Calculated properties

hexagonal terbium(10-11)/rhombohedral Ca2PI(0001) was studied in r2SCAN+rVV10 with HSE06 band edges (remark: this method failed a lab check: a barrier's change between two metals on one substrate; 4f levels left out), where its φ_Bn equals 0.74 eV and its φ_Bp equals 1.58 eV.

AlGaAs2 with a Zr0.9Al0.1O1.95 overlayer was studied in r2SCAN with hybrid band edges (remark: a learned potential made the glass; this method failed its lab check), where its electron injection barrier equals 0.97 eV and its hole injection barrier equals 2.939 eV.

the Ag3Sn/germanium(111) metal-semiconductor junction was studied in r2SCAN with HSE06 band edges (remark: this method failed its lab check), where its φ_Bn equals 0.66 eV and its φ_Bp equals -0.01 eV.

Within r2SCAN with HSE06 band edges, the trivanadium silicide/6H-SiC(000-1) metal-semiconductor junction (remark: this method failed its lab check) is found to have a φ_Bn of 0.86 eV and a φ_Bp of 2.05 eV.

amorphous Sr0.9Tb0.1O1.05 on GaN was studied in r2SCAN with hybrid band edges (remark: a learned potential made the glass; this method failed a lab check: barrier for electrons; 4f levels left out), where its electron injection barrier equals 1.128 eV.

the Gd5Si3/silicon(100) metal-semiconductor junction, with Be segregated at the interface was studied in r2SCAN with HSE06 band edges (remark: this method failed its lab check; 4f levels left out), where its φ_Bn equals 0.34 eV and its φ_Bp equals 0.78 eV.

Within r2SCAN+rVV10 with HSE06 band edges, tetragonal NbPd3(001)/orthorhombic strontium pyroniobate (010) (remark: this method failed a lab check: a barrier's change between two metals on one substrate) is found to have a φ_Bn of -0.07 eV and a φ_Bp of 4.12 eV.

the Yb3Si5/CdZnTe2(001) metal-semiconductor junction was studied in r2SCAN with HSE06 band edges (remark: this method failed a lab check: a barrier's change between two contacts on one III–V crystal; this method failed a lab check: a barrier's change between two nitrides or other such compounds on Si or Ge), where its φ_Bn equals 0.28 eV and its φ_Bp equals 1.20 eV.

Within r²SCAN, Sb in place of Si at the interface of MoSi2(110) on Si(001) (1.12×10¹⁴ per cm²) (remark: an idealized interface; this method failed its lab check) is found to have an n-type SBH of 0.50 eV and a Schottky barrier height to p-type material, φ_Bp of 0.28 eV.

C49-TiSi2 on Si(110), with segregated Ba was studied in r2SCAN with HSE06 band edges (remark: this method failed its lab check), where its φ_Bn equals 0.53 eV and its φ_Bp equals 0.59 eV.

Fd-3m MgCu2(110) on Pnma Sb2Se3(100) was studied in r2SCAN+rVV10 with HSE06 band edges (remark: this method failed a lab check: a barrier's change between two metals on one substrate), where its φ_Bn equals 0.49 eV and its φ_Bp equals 0.85 eV.

the Ta5B6/H-terminated diamond(100) metal-semiconductor junction was studied in r2SCAN with HSE06 band edges (remark: this method failed its lab check), where its φ_Bn equals 4.89 eV and its φ_Bp equals 0.40 eV.